transition-state theory on r2SCAN+rVV10 gives the reaction [C4H9N]H* + HfCp(NMe2)3 → [C4H9N]Hf(C5H5)(NMe2)2* + HNMe2 (HfCp(NMe2)3 = (cyclopentadienyl)tris(dimethylamido)hafnium) at a full inhibitor layer of butylamine (bound by BuNH2 → C4H10N* + ½ H2; 6.1 per nm²) on bare W(110) (1.48 nm² cell, gas at 10 Pa) (remark: not checked against measurements; from a constrained structure, not a true saddle; with estimated vibrations) a lg(A/s⁻¹) for the forward reaction of the adsorbed reactant, T = 250 °C of 8.2 and a log k (base 10, k in s⁻¹) for the surface reaction from the adsorbed state at 250 °C of -108.8.

transition-state theory on r2SCAN+rVV10 gives the reaction [C5H14NSi]* + HfCp(NMe2)3 → NMe2* + [C5H14NSi]Hf(C5H5)(NMe2)2* (HfCp(NMe2)3 = (cyclopentadienyl)tris(dimethylamido)hafnium) at a full inhibitor layer of (dimethylamino)trimethylsilane (bound by SiMe3(NMe2) → SiC5H14N* + ½ H2; 1.9 per nm²) on clean Ru(0001) surface (10 Pa gas pressure, 1.57 nm² cell) (remark: not checked against measurements; from a constrained structure, not a true saddle; with estimated vibrations) a lg(A/s⁻¹) for the forward reaction of the adsorbed reactant, T = 250 °C of 8.4 and a log k (base 10, k in s⁻¹) for the surface reaction from the adsorbed state at 250 °C of -15.6.

transition-state theory on r2SCAN+rVV10 predicts that the reaction Ru(tmm)(CO)3 → Ru(tmm)(CO)2* + CO (Ru(tmm)(CO)3 = tricarbonyl(trimethylenemethane)ruthenium) at a full inhibitor layer of aniline (bound by aniline → C6H6N* + H*; 1.4 per nm²) on dried amorphous SiO2, with strained, exposed Si and 1.4 free OH per nm² (1.45 nm² cell, gas at 10 Pa) (remark: not checked against measurements; an unconfirmed saddle; one patch of a glass that a learned potential made; the slab has a lower form; with estimated vibrations) has a lg(A/s⁻¹) for the forward reaction of the adsorbed reactant, T = 250 °C of 12.6 and a log k (base 10, k in s⁻¹) for the surface reaction from the adsorbed state at 250 °C of -4.4.

transition-state theory on r2SCAN+rVV10 gives the reaction Si(nBu)(OH)3 → Si(nBu)(OH)2* + OH* (Si(nBu)(OH)3 = butyltrihydroxysilane) on clean Mo(110) surface (10 Pa gas pressure, 1.12 nm² cell) (remark: this method missed its lab check on sticking probabilities) a lg(A/s⁻¹) for the forward reaction of the adsorbed reactant, T = 250 °C of 13.1 and a log k (base 10, k in s⁻¹) for the surface reaction from the adsorbed state at 250 °C of 11.5.

transition-state theory on r2SCAN+rVV10 predicts that the reaction Mo(PhEt)2 → C16H19Mo* + H* (by C-H scission, on the surface's metal atoms; Mo(PhEt)2 = bis(ethylbenzene)molybdenum) at a full inhibitor layer of trimethoxy(propyl)silane (bound by Si(nPr)(OMe)3 → SiC5H13O2* + CH3O*; 1.7 per nm²) on TiN (100), bare (10 Pa gas pressure, 1.78 nm² cell) (remark: not checked against measurements; an unconfirmed saddle; with estimated vibrations) has a lg(A/s⁻¹) for the forward reaction of the adsorbed reactant, T = 250 °C of 12.8 and a log k (base 10, k in s⁻¹) for the surface reaction from the adsorbed state at 250 °C of -6.7.

transition-state theory on r2SCAN+rVV10 gives the reaction [C5H13O2Si]* + Ru(tmm)(CO)3 → [C5H13O2Si]Ru(tmm)(CO)2* + CO (Ru(tmm)(CO)3 = tricarbonyl(trimethylenemethane)ruthenium) at a full inhibitor layer of trimethoxy(propyl)silane (bound by Si(nPr)(OMe)3 + H* → SiC5H13O2* + CH4O; 2.3 per nm²), less one molecule per cell, on hydroxylated m-ZrO2(-111) with 4.5 bridging OH/nm² (10 Pa gas pressure, 1.33 nm² cell) (remark: not checked against measurements; from a constrained structure, not a true saddle; with estimated vibrations) a lg(A/s⁻¹) for the forward reaction of the adsorbed reactant, T = 250 °C of 13.1 and a log k (base 10, k in s⁻¹) for the surface reaction from the adsorbed state at 250 °C of -22.1.

transition-state theory on r2SCAN+rVV10 gives the reaction O-H* + Ru(tmm)(CO)3 → O-Ru(CO)3(tmm·H)* (Ru(tmm)(CO)3 = tricarbonyl(trimethylenemethane)ruthenium) at a full inhibitor layer of acetylacetone (enol) (bound by Hacac + OH* → C5H7O2* + H2O; 2.8 per nm²) on Cu2O(100) with 5.6 bridging OH per nm² (a model of copper's native oxide) (1.43 nm² cell, gas at 10 Pa) (remark: not checked against measurements; a higher saddle may lie on the way; from a constrained structure, not a true saddle; the true top may be higher; with estimated vibrations) a lg(A/s⁻¹) for the forward reaction of the adsorbed reactant, T = 250 °C of 12.9 and a log k (base 10, k in s⁻¹) for the surface reaction from the adsorbed state at 250 °C of -12.9.

transition-state theory on r2SCAN+rVV10 gives the reaction Ru(tmm)(CO)3 → Ru(tmm)(CO)2* + CO (Ru(tmm)(CO)3 = tricarbonyl(trimethylenemethane)ruthenium) at a full inhibitor layer of ethanol (bound by EtOH + OH* → C2H5O* + H2O; 5.9 per nm²) on amorphous HfO2 with 6.7 OH per nm² (1.19 nm² cell, gas at 10 Pa) (remark: not checked against measurements; from a constrained structure, not a true saddle; one patch of a glass that a learned potential made; with estimated vibrations) a lg(A/s⁻¹) for the forward reaction of the adsorbed reactant, T = 250 °C of 13.2.

transition-state theory on r2SCAN+rVV10 gives the reaction [C6H5N]H* + RuO4 → [C6H5N]ORuO2(OH)* at a full inhibitor layer of aniline (bound by aniline → C6H6N* + ½ H2; 5.4 per nm²), less one molecule per cell, on bare Cu(111) (1.48 nm² cell, gas at 10 Pa) (remark: not checked against measurements; the adsorbed precursor is ionized, so this holds only at about one per cell; with estimated vibrations) a lg(A/s⁻¹) for the forward reaction of the adsorbed reactant, T = 250 °C of 12.3 and a log k (base 10, k in s⁻¹) for the surface reaction from the adsorbed state at 250 °C of 3.0.

transition-state theory on r2SCAN+rVV10 predicts that the reaction O-H* + MoCl5 → O-MoCl4* + HCl at a full inhibitor layer of butanoic acid (bound by nPrCOOH + OH* → C4H7O2* + H2O; 4.5 per nm²) on amorphous Al2O3 with 7.2 OH per nm² (1.11 nm² cell, gas at 10 Pa) (remark: not checked against measurements; from a constrained structure, not a true saddle; one patch of a glass that a learned potential made; the slab has a lower form; with estimated vibrations) has a lg(A/s⁻¹) for the forward reaction of the adsorbed reactant, T = 400 °C of 10.3 and a log k (base 10, k in s⁻¹) for the surface reaction from the adsorbed state at 400 °C of -16.7.

transition-state theory on r2SCAN+rVV10 gives the reaction [C4H9O3P]H* + Ru(EtCp)2 → [C4H9O3P]Ru(EtCp)* + EtCpH (Ru(EtCp)2 = bis(ethylcyclopentadienyl)ruthenium) at a full inhibitor layer of butylphosphonic acid (bound by BuPO3H2 + OH* → PC4H10O3* + H2O; 1.4 per nm²) on amorphous WO3 with an OH density of 4.1 nm⁻², as a model of native W oxide (10 Pa gas pressure, 1.46 nm² cell) (remark: not checked against measurements; its electronic state is in doubt; may be too low, as electrons probably enter the slab's coarsely sampled conduction band; one patch of a glass that a learned potential made; with estimated vibrations) a lg(A/s⁻¹) for the forward reaction of the adsorbed reactant, T = 250 °C of 13.5 and a log k (base 10, k in s⁻¹) for the surface reaction from the adsorbed state at 250 °C of -11.1.

transition-state theory on r2SCAN+rVV10 gives the reaction N-H* + MoCp2H2 → N-MoH(C5H5)2* + H2 (MoCp2H2 = bis(cyclopentadienyl)dihydridomolybdenum) on non-crystalline Si3N4 with 4.3 surface NH2 and 4.3 surface NH per square nanometer (10 Pa gas pressure, 1.16 nm² cell) (remark: this method missed its lab check on sticking probabilities; its edge-sharing tetrahedra may be unusually reactive; one patch of a glass that a learned potential made; the slab has a lower form; with estimated vibrations) a lg(A/s⁻¹) for the forward reaction of the adsorbed reactant, T = 250 °C of 11.7 and a log k (base 10, k in s⁻¹) for the surface reaction from the adsorbed state at 250 °C of -12.9.

transition-state theory on r2SCAN+rVV10 gives the reaction Ru(CO)3(tmm·H)* + H2 → Ru(CO)2(tmm·H)(H2)* + CO on amorphous Ta2O5 with 4.7 OH per nm², carrying the product of O-H* + Ru(tmm)(CO)3 → O-Ru(CO)3(tmm·H)* (1.27 nm² cell, gas at 10 Pa) (remark: not checked against measurements; a lower path may exist; one patch of a glass that a learned potential made; the slab has a lower form; with estimated vibrations) a lg(A/s⁻¹) for the forward reaction of the adsorbed reactant, T = 250 °C of 11.3 and a log k (base 10, k in s⁻¹) for the surface reaction from the adsorbed state at 250 °C of -1.9.

transition-state theory on r2SCAN+rVV10 predicts that the reaction [C6H15O3Si]* + MoO2Cl2 → Cl* + [C6H15O3Si]MoO2Cl* at a full inhibitor layer of trimethoxy(propyl)silane (bound by Si(nPr)(OMe)3 → SiC6H15O3* + ½ H2; 1.8 per nm²) on clean Pt(111) surface (10 Pa gas pressure, 1.67 nm² cell) (remark: not checked against measurements; from a constrained structure, not a true saddle; the top may be a constrained point on the way into the layer; with estimated vibrations) has a lg(A/s⁻¹) for the forward reaction of the adsorbed reactant, T = 400 °C of 13.1 and a log k (base 10, k in s⁻¹) for the surface reaction from the adsorbed state at 400 °C of 11.3.